First-principles data

crystal	symmetry	theory	remark	result
orthorhombic hafnium vanadium nitride (HfVN$_2$)	Pmmn	vdW-DF-C09	without LO-TO splitting	top zone-centre optical mode 701 cm⁻¹
trigonal CdGeNP	P3m1	PBE	-	density 5.087 g/cm3; mean NN distance 2.075 angstrom; lattice constant a 3.716 angstrom; length of lattice vector c 6.280 angstrom; average of the 4 shortest interatomic distances from the P site 2.460 angstrom
tetragonal strontium gallium tantalum oxide (Sr$_2$GaTaO$_6$)	P4/mbm	r2SCAN	doubtful: it includes the strain energy of another functional's geometry	energy relative to the I4/m ordering 25.25 meV per atom
TlAl2CAs	P4mm	PBE	doubtful	electronic density of states near the Fermi level (within about 0.2 eV) 0.090 states/eV per atom